First-principles data

Compound & Space group & Functional & Volume [Å³/atom] \\
\hline
Sr2AlO4 & I4/mmm & r2SCAN & 12.9 \\
Ag$_{3}$SiS$_{4}$ & No. 31 & r2SCAN & 21.5 \\